Q: What does HSE12s give for the (001) Rh2SrAs2 surface [P21/c] (16.7 Å film)?
A: The workfunction is 4.3 eV.

Task: estimate the r2SCAN+D3(BJ) result for the (001) surface of V5Se2S2 [C2/m] (12.9 Å film).
Answer: workfunction 3.7 eV

Q: What does TASK give for Pb incorporated on the As sublattice in a sheet of AsP (1 in 16) (remark: doubtful: a missing or small moment may come from starting with too little spin, or none)?
A: The workfunction is 5.6 eV.

Q: What does DFT-LDA give for the (0001) surface of Mg3YSc3 [P63/m] (5.2 Å film)?
A: The workfunction is 3.6 eV.

Task: estimate the DFT-LDA result for the (10-10) surface of Y3PtZn3Si2 [P-62m] (5.9 Å film).
Answer: workfunction 3.4 eV

Task: estimate the r2SCAN meta-GGA result for the (100) Au2Sr4N surface [I4/mmm] (10.1 Å film).
Answer: workfunction 2.4 eV

Task: estimate the optB86b-vdW result for the (110) Sn4Ru surface [Ccce] (11.0 Å film).
Answer: workfunction 4.4 eV

Task: estimate the DFT (PBEsol) result for the (010) SnGaAu3 surface [P21/m] (8.4 Å film).
Answer: workfunction 4.7 eV

Task: estimate the v2-sregTM result for the (010) surface of BaMg5Pt2 [Immm] (8.2 Å film).
Answer: workfunction 3.3 eV

Task: estimate the r2SCAN meta-GGA result for the (311) surface of L12 TiPd3 [Pm-3m] (5.8 Å film).
Answer: workfunction 4.4 eV

Task: estimate the rev-vdW-DF2 result for the (100) surface of HfVGe [P4/nmm] (14.6 Å film).
Answer: workfunction 4.3 eV

Task: estimate the HSE12 result for the (10-10) Al2CuAu4Mg surface [R-3m] (6.4 Å film) (remark: doubtful: the cells may differ in a second way, such as a distortion that only some of them made, so their differences needn't come from the stated change).
Answer: workfunction 4.5 eV

Q: What does DFT (PBEsol) give for the (010) surface of CaPdGe [P21/c] (5.7 Å film)?
A: The workfunction is 3.6 eV.

Q: What does r2SCAN meta-GGA give for the (100) Ni2PtRh surface [I-4m2] (5.5 Å film)?
A: The workfunction is 5.0 eV.

Q: What does rMS-RPBEl give for the (100) surface of TiPtNiZn [I-4m2] (3.8 Å film) (remark: doubtful)?
A: The workfunction is 4.4 eV.

Task: estimate the optB88-vdW result for the (100) Ru2V5 surface [C2/m] (9.3 Å film).
Answer: workfunction 4.2 eV